formula; symmetry; case; functional; remark; result
GaInO₄Zn; P2/m; oxygen–gallium divacancy, Ga and Zn ordered in rows, charge 0, spin 1/2, on the O site with 2 Ga and 2 Zn at a mean 1.99 Å, about C1 symmetry, nucleus: In with 6 O at 2.10 to 2.26 Å, 4.75 Å from the atom with the most spin; DD-PBE0 on HSE06 geometries; -; "¹¹⁵In nuclear quadrupole coupling constant 198 MHz; net spin within the atom's Voronoi cell 0.000 electrons"
bixbyite In2O3; Ia-3; vacancy of In next to interstitial H, charge -1, spin 1/2, on the In site with 6 O at a mean 2.19 Å, about C1 symmetry, nucleus: In with 6 O at 2.06 to 2.29 Å, 2.29 Å from the atom with the most spin; hybrid DFT (HSE06); "this charge is never the stable one; the sign means little, as η is near 1"; "¹¹⁵In nuclear quadrupole coupling constant 199 MHz; asymmetry parameter of the electric-field-gradient (EFG) tensor 0.96"